Calculated properties

1. SnGa8 (I4/mmm, no. 139), (110) surface, 12.3 Å thick film: r2SCAN (remark: doubtful) average DOS within approximately ±0.2 eV of the Fermi level 0.379 states/eV per atom
2. ZnCoRuTa (F-43m, no. 216): r2SCAN+rVV10 formation energy -0.30 eV per atom
3. ZnPt2Rh (I4/mmm, no. 139), (100) surface, 5.8 Å thick film: r2SCAN average nearest-neighbor distance ⟨dNN⟩ 2.667 Å, distance between the top and bottom atomic planes of the slab 3.944 Å, separation of the closest pair of atoms 2.644 Å
4. SnPbSe2, neutral Se antisite on the Pb site in a sheet, 36-atom supercell, referenced to the pure elements: rVV10 defect formation enthalpy ΔHf 1.19 eV
5. brownmillerite In2Ba2O5, substitutional Ga on the In site (6-fold site), 1 of 8 replaced: r2SCAN lattice parameter a 16.98 Å, b-axis length 6.010 Å, lattice parameter c 5.894 Å, average nearest-neighbor distance at the 6-coordinate dopant site 2.137 Å, atomic volume change ΔΩ/Ω0 -1.907 %
6. La4CSe3 (P2/c), (010) surface, 8.4 Å film: MS-PBEl WF 2.50 eV
7. Co4WNb (F-43m, no. 216): HISS (remark: doubtful: it includes the strain energy of another functional's geometry) mixing enthalpy with respect to Fd-3m NbCo2 and Fd-3m WCo2 -293.2 meV per atom
8. RuCaO3, film, in (001) orientation,, thickness ~8 Å, S replacing the outermost O atoms: PBEsol WF 4.63 eV
9. RuMn4Hf5 (P4/mmm, no. 123), (110) surface, 4.4 Å thick film: HSE06 magnetic moment 1.07 μ_B/atom
10. Al7Ti4Ge (C2, no. 5), intermediate defect pair: PBEsol average DOS within approximately ±0.4 eV of the Fermi level 0.499 states/eV per atom, energy of the pair relative to the two isolated defects 0.077 eV
11. B19 TiPd (Pmma), (100) surface, 9.1 Å film: HSE12s calculated band gap 0.00 eV
12. Fe2Pd6Ag, (001) film, about 8 Å thick (on the ordered crystal's own axes), with Mn for the outermost Fe: HSE06 calculated band gap 0.00 eV